Computed values

Compound  Symmetry  Theory  Remark  Energy of formation [eV/atom]
YCo4Sn6  I-42m  r2SCAN+rVV10  doubtful: it includes the strain energy of another functional's geometry  -0.2